CrPtTi2 (space group P4/mmm, tetragonal) was studied in DFT (r2SCAN), where its volume-normalized absorption cross section of a small nanosphere in water (400–700 nm) equals 11 μm²/μm³ and its volume-normalized absorption cross section of a small nanosphere in water (700–1350 nm) equals 4.4 μm²/μm³. Within r²SCAN+rVV10, Tl3InSn3S8 (space group R-3m) is found to have a volume-normalized absorption cross section of a small nanosphere in water (400–700 nm) of 7.9 μm²/μm³ and a volume-normalized absorption cross section of a small nanosphere in water (700–1350 nm) of 4.1 μm²/μm³. Mg3Y4 (space group P6/mmm, hexagonal) was studied in DFT (r2SCAN), where its volume-normalized absorption cross section of a small nanosphere in water (400–700 nm) equals 33 μm²/μm³ and its volume-normalized absorption cross section of a small nanosphere in water (700–1350 nm) equals 6.8 μm²/μm³. As2ErNi4 (space group P42/mnm, tetragonal) was studied in DFT (r2SCAN), where its volume-normalized absorption cross section of a small nanosphere in water (400–700 nm) equals 21 μm²/μm³ and its volume-normalized absorption cross section of a small nanosphere in water (700–1350 nm) equals 6.6 μm²/μm³. B4MoTi (space group Immm, orthorhombic) was studied in DFT (r2SCAN), where its volume-normalized absorption cross section of a small nanosphere in water (400–700 nm) equals 20 μm²/μm³ and its volume-normalized absorption cross section of a small nanosphere in water (700–1350 nm) equals 3.2 μm²/μm³. Within DFT (r2SCAN), MgPdSn3 (space group C2/m, monoclinic) is found to have a volume-normalized absorption cross section of a small nanosphere in water (400–700 nm) of 11 μm²/μm³ and a volume-normalized absorption cross section of a small nanosphere in water (700–1350 nm) of 3.1 μm²/μm³. Within DFT (r2SCAN), MoPt3Rh4 (space group I4/mmm, tetragonal) is found to have a volume-normalized absorption cross section of a small nanosphere in water (400–700 nm) of 7.6 μm²/μm³ and a volume-normalized absorption cross section of a small nanosphere in water (700–1350 nm) of 1.8 μm²/μm³. Ti3Ru2Sn3 (space group P-62m) was studied in DFT (r2SCAN), where its volume-normalized absorption cross section of a small nanosphere in water (400–700 nm) equals 9.5 μm²/μm³ and its volume-normalized absorption cross section of a small nanosphere in water (700–1350 nm) equals 3.5 μm²/μm³. PtRh6Ru2 (space group C2/m, monoclinic) was studied in DFT (r2SCAN), where its volume-normalized absorption cross section of a small nanosphere in water (400–700 nm) equals 6.1 μm²/μm³ and its volume-normalized absorption cross section of a small nanosphere in water (700–1350 nm) equals 1.4 μm²/μm³. SrPtSn (space group C2/m) was studied in DFT (r2SCAN), where its volume-normalized absorption cross section of a small nanosphere in water (400–700 nm) equals 26 μm²/μm³ and its volume-normalized absorption cross section of a small nanosphere in water (700–1350 nm) equals 6.4 μm²/μm³. Within DFT (r2SCAN), AuCNi3 (space group Pm-3m, cubic) is found to have a volume-normalized absorption cross section of a small nanosphere in water (400–700 nm) of 21 μm²/μm³ and a volume-normalized absorption cross section of a small nanosphere in water (700–1350 nm) of 5.7 μm²/μm³. RuSSn (space group P21/c, monoclinic) was studied in DFT (r2SCAN), where its volume-normalized absorption cross section of a small nanosphere in water (400–700 nm) equals 11 μm²/μm³ and its volume-normalized absorption cross section of a small nanosphere in water (700–1350 nm) equals 7.2 μm²/μm³.